Simulation summary

Compound & System & Method & Remark & Log10 of the permeability in mol/(m s Pa) (that cell's, dilute gas, 25 °C) \\
\hline
densified glassy SiO$_2$ & one NH3 molecule, at one cell's limiting aperture, a ring window of 10 Si and 10 O atoms, centered 1.52 Å from the closest atom of the undeformed glass, nearest contact H–O 1.79 Å & transition-state theory on r2SCAN+rVV10 & not checked against measurements; the glass is a bond-switching model; may hold only below about 10^5 Pa; one of the path's saddles is unconfirmed, so the barrier may be too low; a lower path may be missing; uncertain by an order of magnitude or more; a real film may be far more permeable & -34.4 \\